Crystal; System; Theory; Remark; Result
silicon (100) surface in the 2×1 reconstruction with one fluorine atom at each end of every dimer; "etch step F2(g) → F (on a further Si) + F (on the site's neighbour Si and a further Si), with the surface's Si-Si parted (the first reaction of F2 near the C-Si back bond of (*Si)2CF2; once the site has reacted with 1 F2; C in place of the reacting Si atom), A_cell = 1.18 nm²"; r2SCAN+rVV10; -; Δμz per cell (surface with adsorbed products − initial surface, z pointing out of the surface) -0.01 e Å
single-silanol-terminated (101) surface of α-cristobalite SiO2 with a hydroxyl density of 4.9 nm⁻²; "etch step (*O)2SnF2 + H2O(g) → (*O)SnF2(OH) + *OH (H2O breaking the Sn-O back bond; once the site has reacted with 1 HF; Sn in place of the reacting Si atom; the site also has a dative bond to *OH), A_cell = 1.63 nm²"; r2SCAN+rVV10; the saddle covers only part of the step; change in outward dipole moment per cell from the initial surface to the transition state -0.03 e Å